Simulation summary

Calculations on Cu3Sc3SiSe8 (P-4) with hybrid DFT (HSE06) yield a ΔEf of -1.04 eV per atom.